1. isolated slab with 8 metal-atom layers built from bulk ferroelectric Pca21 Hf0.5Zr0.5O2 in the (010) orientation, polar axis [001], Hf planes alternating with Zr planes, O → 2 F substitution at a coverage of 2 per 27 Å² on each surface: PBEsol on r2SCAN+rVV10 geometries (remark: not checked against measurements) surface energy (mean of both faces, relative to the crystal and free HF and H2O at 0 K) -0.98 J/m2, energy relative to the bulk monoclinic (P21/c) phase and free HF and H2O at 0 K -147.7 meV per cation, energy of the crystal that it was cut from relative to the bulk monoclinic (P21/c) phase 55.2 meV per cation, energy change from the bare film (per O replaced by 2 F, taking up HF and giving off H2O, negative if favorable) -2.308 eV, magnitude of the difference between its faces' vacuum levels 0.00 eV
2. H-transfer step from adsorbed HCOOH to the Rh(211) surface, HCOOH* → HCOO* + H*: r2SCAN+rVV10//rev-vdW-DF2 (remark: the same calculation in rev-vdW-DF2 missed its lab check; the slab's lower magnetic state isn't used) activation barrier from the adsorbed reactant 0.32 eV, energy of the transition state relative to the gas-phase reactant -0.87 eV
3. Al(CH3)2Cl on mono-F-terminated Si(100)-2×1 (one F per dimer atom), molecularly adsorbed at 0.85 per nm²: HSE06-D3//r2SCAN+rVV10 (remark: not checked against measurements; at best metastable, as a reacted form is lower in r2SCAN+rVV10) adsorption energy (against half a free [AlMe2Cl]2 molecule) -0.22 eV
4. barium metatitanate (BaTiO3) (P4mm), tetragonal perovskite structure, in tension along [100], other stresses relaxed: DFT (PBEsol) (remark: in r2SCAN the structure is unstable, or nearly so, even before it's strained) true tensile stress (at 30% tensile strain) 21.2 GPa
5. reaction Ru(C2H5)(Cp)* → Ru(C2H5)* + (Cp)* on Ru(10-15): r2SCAN+rVV10//rev-vdW-DF2 (remark: this method puts whole depositions too far uphill) reaction energy (each species adsorbed separately) -0.48 eV
6. pristine (001) facet of m-HfO2, surface O atom (bonded to 3 Hf; 1.7 Å below the surface's top heavy atom; one of 4 alike): r2SCAN+rVV10 (remark: the surface is metastable, as it has a lower form) shortest bond length O-Hf 1.95 Å, longest bond length O-Hf 2.19 Å
7. a free-standing (100) film of 6 cation layers cut from polar orthorhombic (Pca21) ZrO2, polar axis c, 1×2 cell, bare, doped with 2 Al for Zr and 1 O vacancy per 51 Å² cell, dopants in the second cation layer: r2SCAN on r2SCAN+rVV10 geometries (remark: not checked against measurements; the doped film is only metastable) solution energy (taking up corundum and giving off monoclinic ZrO2) 0.762 eV per Al, change on doping in the vacuum-level step (face near the dopants minus far face) -0.12 eV
8. gas-phase protolysis ScCp3 + HCl → ScCp2Cl + CpH: ωB97X-D3(BJ) Sc-C distance (reacting bond in the first reactant) 2.51 Å, Sc-C Mayer bond order (reacting bond in the first reactant) 1.66, Hirshfeld charge on the Sc in the first reactant 0.43 e, H-Cl distance (reacting bond in the second reactant) 1.28 Å, H-Cl Mayer bond order (reacting bond in the second reactant) 0.99
9. near-interfacial V_O in an amorphous Al2O3/SiO2 bilayer, both layers amorphous, z = 3.7 Å into a-Al2O3 (z = 0 at interface 1), bonding neighbors: 3 Al: HISS (remark: one site in one model; a metastable level in HSE06; includes a wider rearrangement of the stack; not converged with the cell's size; a lower structure may be missing; the same calculation in HSE06 missed its lab check) transition level above valence band of amorphous Al2O3 (+2/+1) 5.11 eV
10. AlN in the NaCl (B1) structure containing 16.7% calcium and 16.7% hafnium on the metal sites, zero stress, one Al32Ca8Hf8N48 special quasirandom structure (SQS): r2SCAN+rVV10 effective coordination number of Al 5.0, mean bond length of Al 2.032 Å, effective coordination number of Hf 5.7, mean bond length of Hf 2.174 Å, effective coordination number of Ca 5.7, mean bond length of Ca 2.312 Å
11. aqueous half-reaction [MoO3F(H2O)]⁻ + H2O + e⁻ ⇌ [MoOF(OH)4]²⁻: ωB97M-V/SMD//B3LYP-D4 with no outer waters and a literature proton hydration energy (remark: this method missed its lab check; the method's mean absolute error on like measurements is 0.49 V) standard reduction potential vs SHE -0.75 V
12. Mo_6/RuAl(110) (clean surface), lowest-lying isomer found, unreacted with the support: r2SCAN+rVV10 (remark: this method missed its lab check; the program warned about an electronic state; the slab's magnetism may be an artefact) binding energy per atom against isolated adatoms (positive if bound) 0.42 eV, energy to detach one atom as an isolated adatom 0.55 eV, energy per atom relative to the bulk metal 1.05 eV, binding energy per atom against free atoms (positive if bound) 4.94 eV, energy to split into adsorbed clusters of 4 and 2 atoms 1.10 eV, energy to split into adsorbed clusters of 3 and 3 atoms 1.17 eV
13. a 4-atom Rh cluster on Ti(0001), lowest form found, unreacted with the surface: RPBE (remark: the same calculation in r2SCAN+rVV10 missed its lab check; the slab's magnetism may be an artefact) binding energy per atom against isolated adatoms (positive if bound) -0.03 eV, energy to detach one atom as an isolated adatom 0.00 eV, energy per atom relative to the bulk metal -1.14 eV, binding energy per atom against free atoms (positive if bound) 6.13 eV, energy to split into adsorbed clusters of 2 and 2 atoms -0.04 eV
14. CoSi2 (fluorite, C1), Σ11 (113)[1-10] symmetric tilt GB, Mg on Si site, solute coverage of one atom per 0.94 nm²: DFT (r2SCAN) (remark: not checked against measurements; the host has moments that may be an artifact; the fracture surfaces are metastable) Rice-Wang change in the work of separation per solute atom (negative if embrittling) (solute at its most stable site on either fracture surface) -1.35 eV, change in the work of separation per area (solute at its most stable site on either fracture surface) -0.23 J/m², free-surface segregation energy from a substitutional site in bulk CoSi2 (negative if bound) (solute at its most stable site on either fracture surface) -2.59 eV
15. hexagonal La2O3 (P-3m1), Bi on La's site: DFT (r2SCAN) unpaired electrons (charge 0) 0.0, unpaired electrons (charge -2) 0.0, unpaired electrons (charge -3) 1, unpaired electrons (charge -4) 0.0, local moment on the Bi atom (charge -3, in its PAW sphere) 0.34 μB
16. one H2O molecule on free-standing pristine monolayer 1H-MoS2: r2SCAN+rVV10 (remark: r2SCAN+rVV10 missed its lab check on the few such cases measured) adsorption energy (in its physisorption well, negative if bound) -0.147 eV